Simulation summary

At the HSE06-D3(BJ)//r2SCAN+rVV10 level, the reaction Si3H8(g) + H* → SiH3* + Si2H6(g) (exchange with a surface group; the two bonds swap partners) at a surface Sn atom next to Ge on H/Ge(001)-(2×1) (2.56 nm² cell) (remark: not checked against measurements) shows a reactant adsorption energy (negative if bound) of -0.67 eV, an E(separated products) − E(separated reactants) of -0.48 eV, an energy change from separated reactants to products still adsorbed on the surface of -0.91 eV and a desorption energy of the volatile product of 0.43 eV.